DFT results

With r2SCAN-D4//ωB97X-D3(BJ), we obtain for gaseous FeO2 (name: iron dioxide) (remark: a ground state's spin is unsure) an adiabatic EA of 2.14 eV. Calculations on gaseous WI6 (name: tungsten hexaiodide) with PBE0-D3(BJ)//ωB97X-D3(BJ) (remark: not checked against measurements; the neutral has a lower form; this method's vertical and adiabatic electronic energies are in an impossible order, so at least one is poor) yield an adiabatic EA of 4.14 eV.